Computed values

Within HISS, a complex of one oxygen vacancy and one added fluorine atom near the boundary between an amorphous Al2O3 film and bixbyite-phase In2O3(001) (7.3 Å deep in bixbyite-phase In2O3, relative to interface 1) (remark: one site in one model; shallow levels aren't counted) is found to have an energetically favoured charge state throughout the energy gap of In2O3 in the bixbyite structure of 1 e.